DFT results

V3PdC [C2/m, #12]; r²SCAN; average Bader charge of V 0.99 e; average Bader charge of Pd -1.08 e; average Bader charge of C -1.90 e
Ba2ZnF8 [C2/m, #12]; r²SCAN; average Bader charge of Ba 1.75 e; average Bader charge of Zn 1.71 e; average Bader charge of F -0.65 e
BaCaMnS3 [Cmcm]; r2SCAN+rVV10; average Bader charge of Ba 1.50 e; average Bader charge of Ca 1.50 e; average Bader charge of Mn 1.09 e; average Bader charge of S -1.36 e
DyZn12 [I4/mmm, #139]; r²SCAN; average Bader charge of Dy 1.50 e; average Bader charge of Zn -0.13 e
Sc3CBi [Cmcm, #63]; r²SCAN; average Bader charge of Sc 1.42 e; average Bader charge of C -2.40 e; average Bader charge of Bi -1.69 e
CaPt5P2 [Immm, #71]; r²SCAN; average Bader charge of Ca 1.48 e; average Bader charge of Pt -0.36 e; average Bader charge of P 0.16 e
MnGa2Se4 [I-42m]; r²SCAN; average Bader charge of Mn 1.12 e; average Bader charge of Ga 1.08 e; average Bader charge of Se -0.82 e
Sr2Pd5Cu5 [Pmmm]; r²SCAN; average Bader charge of Sr 1.41 e; average Bader charge of Pd -0.54 e; average Bader charge of Cu -0.03 e
Ba2MnAlTe5 [Cmc21, #36]; r2SCAN+rVV10; average Bader charge of Ba 1.39 e; average Bader charge of Mn 0.98 e; average Bader charge of Al 1.98 e; average Bader charge of Te -1.15 e
Li3InBr6 [C2/c]; r2SCAN+rVV10; average Bader charge of Li 0.91 e; average Bader charge of In 1.53 e; average Bader charge of Br -0.71 e
Ni6Si2B [P-62m, #189]; r²SCAN; average Bader charge of Ni -0.11 e; average Bader charge of Si 0.45 e; average Bader charge of B -0.24 e
BaNdGaO4 [P212121, #19]; r²SCAN; average Bader charge of Ba 1.55 e; average Bader charge of Nd 2.21 e; average Bader charge of Ga 1.84 e; average Bader charge of O -1.40 e